First-principles data

rev-vdW-DF2 gives WSbI in P-6m2 a volume of 24 Å³ per atom.

PBE predicts that ordered Ge1.5Sn1.5N4 in Cc has a volume of 15 Å³ per atom.